Simulation summary

According to r2SCAN on r2SCAN+rVV10 geometries, HfS₂, P-3m1 phase, with 4.17% of Hf replaced by Nb (6.2 × 10^20 cm^-3) (bulk layered crystal, periodic array of neutral dopants, at the undoped r2SCAN+rVV10 lattice, site symmetry 2/m, no spin-orbit coupling) (remark: not checked against measurements; another form is close in energy, and other methods may prefer it) has a projection of the CBM state onto Nb of 24 % and a minority-spin CBM minus majority-spin CBM of 0.065 eV.